DFT results

We ran r²SCAN+rVV10 on the (10-10) surface of Zr3CoAl3Sn2 (P-62m) (18.1 Å film) (remark: doubtful: it includes the strain energy of another functional's geometry) and found that its surface energy σ is 1.35 J m-2. We ran r²SCAN on the (100) surface of InGa5N6 (C2) (4.9 Å film) and found that its surface energy σ is 1.97 J m-2. We ran PBEsol on the (110) surface of Ru3Pt5 (P4/mmm) (7.7 Å film) and found that its surface energy σ is 2.65 J m-2. When the (112̄0) facet of MgLaNi₂As₂ (P3̄m1, no. 164) (thickness t = 8.2 Å) is calculated with HSE06 (remark: doubtful: it includes the strain energy of another functional's geometry), the surface energy σ is 1.10 J m-2. When the (110) facet of MgRh₃In₂ (P4/mmm, no. 123) (thickness t = 9.0 Å) is calculated with PBEsol, the surface energy σ is 1.61 J m-2. When the (100) facet of Ni₂ZrGe₂ (P4/nmm, no. 129) (thickness t = 3.8 Å) is calculated with HSE06 (remark: doubtful: it includes the strain energy of another functional's geometry), the surface energy σ is 1.51 J m-2. We ran HSE06 on the (001) facet of In₂BiTe (Cmcm, no. 63) (thickness t = 15.3 Å) (remark: doubtful: it includes the strain energy of another functional's geometry) and found that its surface energy σ is 0.18 J m-2. We ran r²SCAN+rVV10 on the (100) surface of MgLaZnIn2 (I-4m2) (4.5 Å film) and found that its surface energy σ is 1.06 J m-2. We ran HSE12s on the (110) surface of LiCu2Si (Fm-3m) (8.0 Å film) (remark: doubtful: it includes the strain energy of another functional's geometry) and found that its surface energy σ is 1.10 J m-2. When the (010) facet of ScZrCoSi₂ (C2/m, no. 12) (thickness t = 7.7 Å) is calculated with vdW-DF3-opt1 (remark: doubtful: it includes the strain energy of another functional's geometry), the surface energy σ is 2.47 J m-2. When the (010) facet of Hf₂CoSn (P2₁/m, no. 11) (thickness t = 5.4 Å) is calculated with r²SCAN, the surface energy σ is 1.80 J m-2. We ran r²SCAN+SOC on the (100) facet of Zr₄PtCu (I422, no. 97) (thickness t = 6.6 Å) (remark: doubtful: it includes the strain energy of another functional's geometry) and found that its surface energy σ is 1.89 J m-2. We ran optB88-vdW on the (100) surface of BaIr2Sn2 (P4/nmm) (9.1 Å film) (remark: doubtful: it includes the strain energy of another functional's geometry) and found that its surface energy σ is 0.84 J m-2. When the (100) facet of CaHfIr (P4/nmm, no. 129) (thickness t = 11.2 Å) is calculated with r²SCAN, the surface energy σ is 1.31 J m-2. When the (001) surface of CuZn2P2O8 (P-1) (12.3 Å film) is calculated with vdW-DF-C09 (remark: doubtful: it includes the strain energy of another functional's geometry), the surface energy σ is 0.63 J m-2. When the (010) surface of CuP4 (P21/c) (7.3 Å film) is calculated with HSE06 (remark: doubtful: it includes the strain energy of another functional's geometry), the surface energy σ is 0.61 J m-2. When the (0001) facet of hcp Ca (P6₃/mmc, no. 194) (thickness t = 12.8 Å) is calculated with HSE06 (remark: doubtful: it includes the strain energy of another functional's geometry), the surface energy σ is 0.45 J m-2. When the (010) surface of BiIn3Se6 (P21/m) (6.2 Å film) is calculated with PBEsol, the surface energy σ is 0.53 J m-2. When the (010) facet of AgHg₂InS₄ (Cm, no. 8) (thickness t = 4.1 Å) is calculated with r²SCAN, the surface energy σ is 0.24 J m-2. We ran HSE06 on the (010) surface of Rb3LuF6 (C2/m) (9.9 Å film) and found that its surface energy σ is 0.29 J m-2. When the (11-20) surface of Nb2W3Mo4 (P-3m1) (8.9 Å film) is calculated with r²SCAN+SOC (remark: doubtful: it includes the strain energy of another functional's geometry), the surface energy σ is 3.08 J m-2. When the (110) facet of MoRuAl (I4mm, no. 107) (thickness t = 8.3 Å) is calculated with HSE12s (remark: doubtful: it includes the strain energy of another functional's geometry), the surface energy σ is 2.69 J m-2. When the (10-10) surface of Sc6WSb2 (P-62m) (13.1 Å film) is calculated with mBEEF (remark: doubtful: it includes the strain energy of another functional's geometry), the surface energy σ is 0.98 J m-2. When the (110) surface of Y5PtAu4 (P4/mmm) (7.5 Å film) is calculated with PBEsol, the surface energy σ is 1.14 J m-2.